First-principles data

crystal	space group	system	theory	result
B₄P₃N	P4̄3m	oxygen-for-phosphorus substitution (O_{P}), substituted fraction x = 1/12	PBE	lattice constant a 4.308 Å; mean distance from the doped site to its 4 nearest neighbours 1.886 Å; change in volume per atom -2.137 %
Pb₃GeTeSe₃	Cm	-	PBE	mean distance from Ge to its 3 nearest neighbours 2.704 Å; mean distance from Pb to its 3 nearest neighbours 3.079 Å